Simulation summary

formula, symmetry, theory, net moment [μB per atom]
magnesium cadmium manganese oxide MgCdMn2O4, "Cmmm, orthorhombic", PBE+U, 0.00
L12 Mn3Ir, Pm-3m, PBE, 0.37
B10 C2 Ti5 W2, "R-3m, rhombohedral", r²SCAN, 0.00
W3CoB3, Cmcm, PBE, 0.00
Ca2 Cl2 Po1, "R-3m, rhombohedral", rev-vdW-DF2, 0.00
Ba2 Po6 Pt1, "Fm-3m, cubic", r2SCAN+rVV10, 0.00
RbBaYF6, P-6, HSE06, 0.00
lanthanum nickel chromium oxide La2NiCrO6, "P63/mmc, hexagonal", r2SCAN+rVV10, 0.40
BaYCuTe3, Cmcm, PBEsol, 0.00
zirconium nickel boride ZrNiB4, "P-62m, hexagonal", PBE, 0.00
tantalum rhenium telluride TaReTe4, "Pmmn, orthorhombic", r2SCAN+rVV10, 0.00
yttrium magnesium gallium silicide YMgGaSi2, "P3m1, trigonal", r²SCAN, 0.00